Simulation summary

Formula  Space group  Case  Method  Remark  Result
TlAlPAs  R3m  -  PBEsol+D3(BJ)  -  orientationally averaged effective hole mass (harmonic average) 0.084 mₑ
vacancy-ordered double perovskite Cs₂TeCl₆  Fm-3m, No. 225  +1% biaxial strain in the (001) plane  PBEsol  doubtful  orientationally averaged effective hole mass (harmonic average) 2.461 mₑ
Zn2SnGeO6  R3  -  PBEsol  doubtful  orientationally averaged effective hole mass (harmonic average) 2.435 mₑ
zinc-blende HfC  F-43m  +3% uniaxial strain along [001]  PBE  doubtful: the gap is so narrow that the bands may be inverted  orientationally averaged effective hole mass (harmonic average) 0.806 mₑ
K3NaCr2O8  P-3m1  -  PBE  doubtful  orientationally averaged effective hole mass (harmonic average) 4.629 mₑ
La₂YAl₃O₉  P4/mmm, No. 123  +1.5% biaxial strain in the (001) plane  r2SCAN  doubtful  orientationally averaged effective hole mass (harmonic average) 0.938 mₑ
spinel CdGa2O4  Fd-3m  -  PBE  doubtful  orientationally averaged effective hole mass (harmonic average) 1.404 mₑ
TaNbO₅  Pmn2₁, No. 31  +1.5% biaxial strain in the (001) plane  LDA  -  orientationally averaged effective hole mass (harmonic average) 2.155 mₑ; E_strained − E_unstrained 5.766 meV atom⁻¹; average in-plane normal stress (+ tensile, − compressive) 4.619 GPa